First-principles data

With r2SCAN+U, we obtain for triclinic BaFe2P2O8 in P1, No. 1 a vibrational free energy (600 K) of -27 meV/atom.
With r2SCAN+SOC, we obtain for CoNi3Pt in P21/m an orbital moments (spins along [1 0 0.24], Co) of 0.078 μB, an orbital moments (spins along [1 0 0.24], Pt) of 0.114 μB and an orbital moments (spins along b, Pt) of 0.127 μB.
With r2SCAN with HSE06 band edges, we obtain for La incorporated on the Ba sublattice (La(Ba)) in orthorhombic MgBa4Si2N6 in Fddd, No. 70 (at (0.12, 0.12, 0.29), Wyckoff 16g, synthesis conditions most conducive to this defect) (remark: further charges may be stable) a formation energy with Fermi level at valence band top (charge +1) of -1.56 eV and a formation energy with Fermi level at valence band top (charge 0) of 0.97 eV.
Calculations on orthorhombic Pu2LiN3 in Immm, No. 71 with r²SCAN yield a site moments (Pu) of 3.67 μB.
Calculations on tetragonal IrO2 in P4_2/mnm, No. 136 with r²SCAN yield a field gradient Vzz (Ir) of -13.9 ×10²¹ V/m², a field gradient's asymmetry (Ir) of 0.72, a quadrupole coupling size (Ir) of 274 MHz and a highest NQR line (Ir) of 148 MHz.
With r2SCAN shifted to the HSE06 gap, we obtain for triclinic AgSO4 in P-1, No. 2 a direct absorption at 589 nm of 16 per μm.
Calculations on monoclinic CrSbS4 in C2/m, No. 12 with r²SCAN yield a magnon bandwidth of 54 meV.
With r2SCAN with HSE06 band edges, we obtain for W incorporated on the vanadium sublattice (W(V)) in triclinic Ba3V2O18P4 in P-1, No. 2 (reservoirs: phases into which the host would decompose) (remark: further charges may be stable) a formation energy with Fermi level at valence band top (charge 0) of 0.11 eV.
With r²SCAN, we obtain for hexagonal Co6TiP4 in P-6m2, No. 187 a spin wave stiffness of 329 meV Å² and an exchange stiffness of 4.4 pJ/m.
With r2SCAN+rVV10, we obtain for Ba5Sb2P in Pnma a computed band gap of 0.34 eV.
With r²SCAN, we obtain for monoclinic VCr2S4 in C2/m, No. 12 a vibrational entropy (50 K) of 6.3 J/(mol K).
With r²SCAN, we obtain for monoclinic Ga2Bi2BaO7 in C2, No. 5 a rms displacement along one axis at 298 K (Ba) of 0.111 Å, a rms displacement along one axis at 298 K (Bi) of 0.103 Å, a rms displacement along one axis at 298 K (Ga) of 0.100 Å and a rms displacement along one axis at 298 K (O) of 0.131 Å.